| crystal | symmetry | system | method | result |
|---|---|---|---|---|
| Fe1 Mo1 Pt6 | P4/mmm | - | r²SCAN | states at Fermi level with spin-orbit coupling 0.80 per eV per atom |
| alpha-chromium tetrafluoride | P4₂/mnm | - | HSE | theoretical band gap 3.49 eV |
| As2 Ca1 Zn1 | P4/nmm | - | r²SCAN | reflectance (450 nm) 33 %; reflectance (550 nm) 23 %; reflectance (633 nm) 31 %; reflectance (650 nm) 36 % |
| Cu1 Li1 Na3 O6 Te1 | C2 | - | r²SCAN | effective density of valence states at 300 K 6.1e+20 per cm³; distance to the next valence band of its spin 0.80 eV; distance to the valence top of the other spin 0.40 eV |
| C₂₄H₂₆Cd₂N₄O₁₀ | P-1 | - | r²SCAN+rVV10 | elastic constant (C11) 37.6 GPa; elastic constant (C12) 21.1 GPa; elastic constant (C13) 17.8 GPa; elastic constant (C22) 66.2 GPa; elastic constant (C23) 16.4 GPa; elastic constant (C33) 32.2 GPa |
| PdSb2S4 | P21/c | - | r²SCAN+rVV10 | elastic constant (C11) 30.9 GPa; elastic constant (C12) 17.1 GPa; elastic constant (C13) 26.3 GPa; elastic constant (C22) 85.8 GPa; elastic constant (C23) 30.9 GPa; elastic constant (C33) 88.1 GPa |
| Ag1 Cu2 F8 Pd1 | C2/m | - | r²SCAN | site moments (Ag) 0.39 μB; site moments (Cu) 0.78 μB; site moments (Pd) -1.20 μB |
| Ag1 Au1 Zr2 | Pmma | - | r²SCAN | shear modulus 55.6 GPa; Young's modulus 146 GPa; Poisson ratio 0.31; density 10.2 g/cm³; hydrostatic bulk modulus 127 GPa; universal anisotropy index 0.67 |
| Bi2 Cu2 In1 O4 S2 | I4/mmm | - | r²SCAN+rVV10 | resistivity times mean free path along worst axis 966 ×10⁻¹⁶ Ω m² |
| Dy1 Na1 O2 | I4₁/amd | - | r²SCAN | electron mass (in the ab plane) 0.45 m_e; electron mass (along c) 0.36 m_e |
| Sn2P2Se6 | P21/c | - | r²SCAN+rVV10 | gap slope with pressure -138 meV/GPa; theoretical gap slope with log volume 3.41 eV; theoretical least direct gap slope with log volume 3.38 eV; hydrostatic bulk modulus 24.7 GPa |
| Ge1 Pt5 Sb1 | P4/mmm | - | r²SCAN | shear modulus 28.4 GPa; Young's modulus 81.4 GPa; Poisson ratio 0.43; density 16.4 g/cm³; hydrostatic bulk modulus 197 GPa; universal anisotropy index 4.5 |
| PZT 50/50 | P4mm | - | r²SCAN | electron density of states mass 2.2 m_e; effective density of conduction states at 300 K 8e+19 per cm³; distance to the next conduction band 0.70 eV; hole mass 0.60 m_e; hole density of states mass 1.0 m_e; effective density of valence states at 300 K 2.7e+19 per cm³ |
| Ca3 Ge2 Ni4 | C2/m | - | r²SCAN | volume 18.2 Å³/atom |
| Ca2 Ni1 Sn2 | Pmmn | - | r²SCAN | shear modulus 29.7 GPa; Young's modulus 75.6 GPa; Poisson ratio 0.27; density 5.05 g/cm³; hydrostatic bulk modulus 55.7 GPa; universal anisotropy index 0.10 |
| TbRuGe | Pnma | - | r²SCAN | quadrupole coupling size (Ge) 27.2 MHz; highest NQR line (Ge) 4.49 MHz |
| Ni2 Se8 Ta11 | Pnnm | - | r²SCAN | site moments (Ni) 0.13 μB |
| Hf1 S8 Sc3 Tl3 | R-3m | - | r²SCAN | electron mass (in the ab plane) 0.51 m_e; electron mass (along c) 6.1 m_e |
| In1 Te6 Zr3 | P2₁/m | - | r²SCAN+rVV10 | band centre from the Fermi level (filled shells, Te 5s) -11.38 eV; electrons per atom (filled shells, Te 5p) 4.4; band centre from the Fermi level (filled shells, Te 5p) -2.98 eV |
| La2Co3RuP4 | P-4m2 | - | r²SCAN | states at the Fermi level 0.44 per eV per atom |
| Cl4 Cs2 Ir1 O2 | I4/mmm | - | r²SCAN+rVV10 shifted to the HSE06 gap | refractive index at 589 nm (across c) 1.86; refractive index at 589 nm (along c) 2.25 |
| O8 P2 Sc1 V1 | C2/m | - | HSE | sizes of the largest moments within atomic spheres (V) 1.53 μB |
| Ni1 Pt6 Sn1 | P4/mmm | Mössbauer signal from 119Sn nuclei | r²SCAN | isomer shift against CaSnO3 or SnO2 (Sn) 1.38 mm/s; quadrupole splitting (Sn) 0.17 mm/s; field gradient Vzz (Sn) -2.05 ×10²¹ V/m²; field gradient's asymmetry (Sn) 0.16 |
| As2 Hf2 O9 | C2/m | - | r²SCAN | distance to the next valence band 0.00 eV |